When Ta hopping between interstitial positions in 3C-carborundum (q = +4, unpaired electrons: 1) is calculated with HSE (remark: this method missed its lab check), the Em (3D) is 2.46 eV.

We ran HSE06 on a learned potential's paths on Zn hopping between interstitial positions in Zn₂GeSiN₄ (space group No. 82) (ion charge: 2, path: the easiest) and found that its activation barrier for hopping is 0.73 eV.

We ran r²SCAN on migration of the N_O–V_O pair in monoclinic zirconium(IV) oxide (q = -1) and found that its ΔEm ([0 1 0] direction) is 2.69 eV, its max. ETS over solute jumps is 2.59 eV, its diffusion barrier in the (1 0 0) plane (upper limit) is 2.82 eV and its three-dimensional diffusion barrier (upper limit) is 2.95 eV.

When Cl hopping between interstitial positions in corundum aluminum(III) oxide (q = +1) is calculated with r²SCAN, the Em (3D) is 1.63 eV.

We ran r²SCAN on migration of the Re_Ti–V_Ti pair in C54 titanium disilicide (remark: In r2SCAN the search met a form with two or more host atoms on other elements' sites, 1.6 eV under the path's top) and found that its Em (3D) is 5.16 eV and its max. ETS over solute jumps is 5.16 eV.

When N hopping between interstitial positions in zircon-type hafnium(IV) silicate (q = -3) is calculated with RPA+ on HSE06's orbitals (remark: this method missed its lab check), the barrier height for migration in the [0 1 0] direction is 1.59 eV.

When Na hopping between interstitial positions in anatase titanium(IV) oxide (q = +1) is calculated with RPA+ on HSE06's orbitals (remark: this method missed its lab check), the Em (3D) is 0.54 eV.

When H hopping between interstitial positions in ordered ferroelectric Hf₀.₅Zr₀.₅O₂ (q = +1) is calculated with CCSD(T) embedded in RPA+ (remark: this method missed its lab check), the Em in the (0 1 0) plane is 0.89 eV.

When Bi migration by the vacancy mechanism in rhombohedral Bi2Se3 (space group R-3m) (charge: 3, path: the easiest) is calculated with r2SCAN+rVV10 on a learned potential's paths, the activation barrier for hopping is 1.35 eV.

When Ta hopping between interstitial positions in monoclinic hafnium(IV) oxide (q = +5) is calculated with r²SCAN (remark: this method missed its lab check), the barrier height for migration in the [1 0 1] direction is 2.44 eV.

We ran CCSD(T) embedded in RPA+ on migration of the Zn_Al–V_Al pair in aluminium nitride (q = -4) (remark: The guest and the vacancy have formal charges of one sign, so they may repel, and be kept together only by the definition; this method missed its lab check) and found that its Em in the (0 0 1) plane is 2.37 eV.

We ran HSE on migration of the P_Te–V_Te pair in zinc telluride (q = -1) and found that its Em (3D) is 2.54 eV and its max. ETS over solute jumps is 2.54 eV.

We ran r²SCAN on Ar hopping between interstitial positions in zircon-type ZrSiO₄ (q = 0) (remark: In r2SCAN a form with the displaced host atom further from the guest, or the host further rearranged, lies up to 0.2 eV below the lowest compact form) and found that its ΔEm ([0 0 1] direction) is 0.01 eV and its three-dimensional diffusion barrier (upper limit) is 2.14 eV.

We ran HSE on As migration by the vacancy mechanism in Si (diamond-cubic, on Si's site, paired with a vacancy of Si, charge 0, unpaired electrons: 1) (remark: this method missed its lab check) and found that its Em (3D) is 1.21 eV.

When H hopping between interstitial positions in zinc-blende ZnS (q = +1) is calculated with r²SCAN, the Em (3D) is 0.62 eV.

When Mo hopping between interstitial positions in zinc monoxide (q = +3, unpaired electrons: 3) is calculated with RPA+ on HSE06's orbitals (remark: In r2SCAN a form with the displaced host atom further from the guest, or the host further rearranged, lies up to 0.2 eV below the lowest compact form; this method missed its lab check), the Em in the (0 0 1) plane is 1.25 eV.

We ran r²SCAN on He hopping between interstitial positions in bixbyite scandium sesquioxide (q = 0) and found that its Em (3D) is 1.10 eV.

We ran HSE on Cl migration by the interstitial mechanism in CaF2 (space group Fm-3m) (fluorite-type, charge +1) and found that its Em (3D) is 1.05 eV.

When Cu migration by the interstitial mechanism in BeO (wurtzite, charge +1) is calculated with RPA+ on HSE06's orbitals (remark: this method missed its lab check), the Em in the (0 0 1) plane is 0.46 eV.

When Li hopping between interstitial positions in zinc-blende boron monoarsenide (q = +1) is calculated with r²SCAN, the Em (3D) is 1.39 eV.

We ran r²SCAN on Au hopping between interstitial positions in aluminium arsenide (q = +1) and found that its Em (3D) is 0.22 eV.

We ran RPA+ on r2SCAN's orbitals on Y vacancy hopping in bixbyite yttrium sesquioxide (q = -3) (remark: not checked against measurements) and found that its migration barrier for a second-nearest-neighbor hop of 3.53 Å is 2.97 eV.

We ran r²SCAN on P hopping between interstitial positions in gallium mononitride (q = +3) (remark: this method missed its lab check) and found that its Em in the (0 0 1) plane is 0.99 eV.

We ran r²SCAN on migration of the Li_Mg–V_Mg pair in magnesium monoxide (q = -3) (remark: The guest and the vacancy have formal charges of one sign, so they may repel, and be kept together only by the definition; this method missed its lab check) and found that its Em (3D) is 1.45 eV.

When Si vacancy hopping in C40 vanadium disilicide (space group No. 181) (path: the easiest) is calculated with r2SCAN on a learned potential's paths, the activation barrier for hopping is 0.63 eV.

When Cl hopping between interstitial positions in zinc-blende boron nitride (q = -1) is calculated with CCSD(T) embedded in RPA+ (remark: The final single points moved r2SCAN's barrier by +0.13 eV, so it depends on the k-points, or on which electronic state a run finds; At the highest saddle the closed shell isn't the lowest electronic state; If the spin changes on the way, to 2 unpaired electrons, the barrier in r2SCAN in the smaller cell could be as low as 2.69 eV; this method missed its lab check), the Em (3D) is 2.92 eV.

We ran RPA+ on r2SCAN's orbitals on C migration by the interstitial mechanism in ZnSe (zinc-blende, charge +2) (remark: this method missed its lab check) and found that its Em (3D) is 0.63 eV.

When In migration by the vacancy mechanism in In8As7P (space group F-43m) (charge: 3, path: the easiest) is calculated with HSE06 on a learned potential's paths, the activation barrier for hopping is 1.75 eV.

We ran RPA+ on r2SCAN's orbitals on In hopping between interstitial positions in cadmium(II) telluride (q = +1) (remark: this method missed its lab check) and found that its Em (3D) is 0.78 eV.

When Li hopping between interstitial positions in rutile germanium(IV) oxide (q = +1) is calculated with RPA+ on r2SCAN's orbitals (remark: In this method r2SCAN's two structures are level within 0.03 eV, so they probably aren't its own minimum and saddle, and its own barrier may be higher; this method missed its lab check), the barrier height for migration in the [0 0 1] direction is 0.00 eV.

When Sn hopping between interstitial positions in gallium monophosphide (q = +2) is calculated with RPA+ on HSE06's orbitals, the Em (3D) is 1.26 eV.

When migration of the Y_Sn–V_Sn pair in rutile tin(IV) oxide (q = -5) is calculated with HSE (remark: r2SCAN's barrier changed by -0.40 eV from the smaller supercell to the larger, so it may not be converged in the cell's size; The guest and the vacancy have formal charges of one sign, so they may repel, and be kept together only by the definition), the Em (3D) is 2.43 eV and the max. ETS over solute jumps is 2.06 eV.